First-principles data

compound; symmetry; system; theory; remark; result
potassium at the Σ9 (221)[1-10] symmetric tilt grain boundary in fcc gold; -; substituting for Au 1.8 Å from the boundary plane, one solute atom per 0.77 nm²; r2SCAN; this method missed its lab check; dopant or impurity segregation energy, bulk Au substitutional site as zero (negative if trapped) -0.41 eV
transfer of the cyclo-CCHCHCHCH ligand from the Ru adatom of Ru(cyclo-CCHCHCHCH)* to the Ru(10-11) surface; -; -; optB88-vdW//rev-vdW-DF2; this method puts whole depositions too far uphill; reaction energy E_rxn, non-interacting separate adsorbates 0.01 eV
L12 SnPt3; Pm-3m, #221; r2SCAN structure; PBEsol + Boltzmann transport with a constant relaxation time; "the same calculation in r2SCAN missed its lab check on Hall coefficients for a constant mean free path; the lattice has imaginary phonons at 295 K in one or more functionals; the mean Hall coefficient's sign depends on the scattering that is assumed"; weak-field ordinary Hall coefficient at 295 K -5.61 ×10⁻¹⁰ m³/C
amorphous SiO2 with 4.1 OH/nm²; -; "reaction O-H* + MoO2Cl2 → O-MoO2Cl* + HCl at a full inhibitor layer of butyltrihydroxysilane (bound by Si(nBu)(OH)3 + H* → SiC4H11O2* + H2O; 2.8 per nm²), 1.45 nm² cell"; HSE06-D3(BJ)//r²SCAN+rVV10; "not checked against measurements; one patch of a glass that a learned potential made; the slab has a lower form"; final-state energy with products adsorbed, relative to reactants at infinite separation 0.10 eV